Computed values

At the r²SCAN, against HSE06's band edges level, Na at the Ca position (Na_Ca) in SnAgCaRbO4 [P21/m] shows an acceptor transition level of the dopant relative to the valence-band maximum of 0.57 eV and a depth of the defect's deepest level from the nearer band edge of 0.57 eV.